Calculated properties

## hexagonal CaC₆ (space group P6₃/mmc)
DFT-r2SCAN results
energy of formation: -0.07 eV/atom

## tetragonal Li₂MgZnTi₁₂N₁₆ (space group P4/mmm)
DFT-r2SCAN results
energy of formation: -1.65 eV/atom

## trigonal Ba₄Lu₄HfO₁₂ (space group P-3)
DFT-r2SCAN results
energy of formation: -3.54 eV/atom

## tetragonal TiVSiO₆ (space group P4₂nm)
r2SCAN+U results
energy of formation: -2.88 eV/atom

## trigonal LiCu₃Bi₈Te₂ (space group P3m1)
r2SCAN+rVV10 results
energy of formation: -0.08 eV/atom

## monoclinic Ba₃CaMg₅Bi₆ (space group Cm)
DFT-r2SCAN results
energy of formation: -0.85 eV/atom

## triclinic Ca₈Cr₃IrV₄O₂₄ (space group P-1)
r2SCAN+U results
energy of formation: -2.76 eV/atom

## thortveitite (Sc₂Si₂O₇) (space group C2/m)
r2SCAN+rVV10 results
energy of formation: -3.49 eV/atom